InMn2GaO6 (space group R3), Cl substituting for O (3-fold site), 1 in 24; HSE06 (remark: doubtful: it includes the strain energy of another functional's geometry); substitutional energy 2.0 eV
tetragonal Zr2NbSi2 (space group P4/mbm, No. 127), Mn substitutional on Nb (Mn_{Nb}), 1 in 6; r²SCAN+rVV10; substitutional energy 0.8 eV
orthorhombic dimagnesium silicide (Mg2Si) (space group Pnma, No. 62), Pb substitutional on Mg (Pb_{Mg}) (12-fold site), 1 in 16; OFR2 (remark: doubtful: it includes the strain energy of another functional's geometry); substitutional energy 1.3 eV
monoclinic Mg2TaN3 (space group C2/m, No. 12), Mo substitutional on Ta (Mo_{Ta}), 1 in 6; optB86b-vdW (remark: doubtful: it includes the strain energy of another functional's geometry); substitutional energy 2.9 eV
tetragonal LiCu2SbSe4 (space group I-42m, No. 121), Mg substitutional on Sb (Mg_{Sb}), 1 in 4; AM05 (remark: doubtful: it includes the strain energy of another functional's geometry); substitutional energy -0.7 eV
triclinic LiHFeAsO5 (space group P-1, No. 2), N substitutional on O (N_{O}) (site 4 of 5), 1 in 20; r2SCAN (remark: not the ground state); substitutional energy 4.4 eV
rhombohedral potassium tribromide (KBr3) (space group R-3m, No. 166), Cl substitutional on Br (Cl_{Br}) (2-fold site), 1 in 24; PBEsol; substitutional energy 0.2 eV
monoclinic Be3Cd2Zn2Se7 (space group Cm, No. 8), As substitutional on Se (As_{Se}) (site 2 of 7), 1 in 21; HSE06 (remark: doubtful: it includes the strain energy of another functional's geometry); substitutional energy 2.6 eV
TiPd7 (space group C2/m), Ni substituting for Pd (next to 12 Pd), 1 in 28; MACE-MPA-0 (machine-learned potential); substitutional energy 0.3 eV
cubic ZrNi4In (space group F-43m, No. 216), Al substitutional on In (Al_{In}), 1 in 4; HSE06; substitutional energy -0.5 eV
In2Ga2BAs5 (space group I-4m2), Bi substituting for As (next to 4 Ga), 1 in 25; PET-MAD-S 1.6 (machine-learned potential); substitutional energy 1.3 eV
orthorhombic SrN6 (space group Fddd, No. 70), S substitutional on N (S_{N}) (3-fold site), 1 in 36; PBEsol+D3(BJ) (remark: doubtful: it includes the strain energy of another functional's geometry); substitutional energy 1.1 eV
Cr3Si-type Mo3Pt, Ag substitutional on Pt (Ag_{Pt}), 1 in 8; HSE06; substitutional energy 2.2 eV
cubic Ba2ScBiO6 (space group Fm-3m, No. 225), Hf substitutional on Bi (Hf_{Bi}), 1 in 4; HSE06 (remark: doubtful: it includes the strain energy of another functional's geometry); substitutional energy -6.4 eV
γ-indium(II) selenide, Cu substitutional on Se (Cu_{Se}) (site 1 of 2), 1 in 14; r²SCAN+rVV10; substitutional energy 3.6 eV
trigonal Hf3Rh2In3 (space group P31m, No. 157), Sn substitutional on In (Sn_{In}), 1 in 18; HSE06; substitutional energy -0.2 eV